First-principles data

the gas-phase dissociation IrCp(C2H4)2 → IrCp(C2H4) + C2H4 was studied in r2SCAN-D4//ωB97X-D3(BJ) (remark: not checked against measurements), where its bond dissociation energy at 0 K equals 2.21 eV. Within CCSD(T)//ωB97X-D3(BJ), the gas-phase dissociation Hf(OMe)3 → Hf(OMe)2 + OCH3 (remark: not checked against measurements) is found to have a bond dissociation energy at 0 K of 4.81 eV. Within ωB97M-V//ωB97X-D3(BJ), the gas-phase dissociation WOF → WO + F (remark: not checked against measurements; a ground state's spin is unsure) is found to have a bond dissociation energy at 0 K of 5.77 eV. the gas-phase dissociation Al(OH2) → Al + H2O was studied in PBE0-D3(BJ)//ωB97X-D3(BJ) (remark: not checked against measurements; a structure keeps a stray imaginary mode; the neutral has a lower form), where its bond dissociation energy at 0 K equals 0.37 eV.